First-principles data

1. the gas-phase dissociation Nb(NtBu)Cl2⁺ → Nb(NtBu)Cl⁺ + Cl: ωB97M-V//ωB97X-D3(BJ) (remark: not checked against measurements) dissociation energy D_0 4.12 eV
2. gas-phase reaction SFCl⁻ → SF⁻ + Cl: ωB97M-V//ωB97X-D3(BJ) (remark: not checked against measurements) dissociation energy D_0 2.35 eV
3. gas-phase fragmentation of GeHF2Cl⁺ to H⁺ and neutral GeF2Cl: ωB97M-V//ωB97X-D3(BJ) (remark: not checked against measurements) dissociation energy D_0 4.91 eV
4. elimination of a neutral H atom from the gas-phase SnH2(SiH3)⁺ cation, with rearrangement of the resulting SnH(SiH3)⁺: ωB97M-V//ωB97X-D3(BJ) (remark: not checked against measurements) dissociation energy D_0 2.35 eV
5. the gas-phase dissociation IrCp⁻ → Ir⁻ + Cp: ωB97M-V//ωB97X-D3(BJ) (remark: not checked against measurements) dissociation energy D_0 2.59 eV
6. gas-phase dissociation RhCp(CO)2⁺ → RhCp(CO) + CO⁺: ωB97M-V//ωB97X-D3(BJ) (remark: not checked against measurements; a ground state's spin is unsure) dissociation energy D_0 9.06 eV
7. the gas-phase dissociation TeCl(NMe2)⁻ → TeCl⁻ + NMe2: ωB97M-V//ωB97X-D3(BJ) (remark: not checked against measurements) dissociation energy D_0 1.13 eV
8. gas-phase dissociation AsH(vinyl)⁻ → AsH + C2H3⁻: ωB97M-V//ωB97X-D3(BJ) (remark: not checked against measurements) dissociation energy D_0 3.54 eV
9. NCO⁻ + ZrCl3 fragmentation channel of gas-phase ZrCl3(NCO)⁻: ωB97M-V//ωB97X-D3(BJ) (remark: not checked against measurements) dissociation energy D_0 3.19 eV
10. gas-phase elimination of an atomic hydrogen anion from PH(OH)⁻ to leave P(OH): ωB97M-V//ωB97X-D3(BJ) (remark: not checked against measurements) dissociation energy D_0 3.12 eV
11. the gas-phase dissociation PtMe3(OH)⁻ (in loosely held pieces) → PtMe2(OH) + CH3⁻: ωB97M-V//ωB97X-D3(BJ) (remark: not checked against measurements) dissociation energy D_0 3.89 eV
12. the gas-phase dissociation InMe(Me-amd)⁺ → InMe + Me-amd⁺ (rearranged), Me-amd: N,N'-dimethylacetamidinato: ωB97M-V//ωB97X-D3(BJ) (remark: not checked against measurements) dissociation energy D_0 4.74 eV